First-principles data

Within r2SCAN, the (116) surface of MgSiAs2 [P-42c] is found to have a surface energy σ of 0.74 J/m2.
Within r2SCAN, the (311̄) surface of yttrium zirconium ruthenium nitride Y₄ZrRu₂N [C2/c, #15] is found to have a surface energy σ of 1.40 J/m2.
Within r2SCAN+rVV10, the (123̄2) surface of Sn₃SbAs₂ [P3̄m1, #164] is found to have a surface energy σ of 0.66 J/m2.
The (001) surface of vanadium iridium silicide V₆IrSi [P4̄m2, #115] was studied in r2SCAN, where its surface energy σ equals 2.72 J/m2.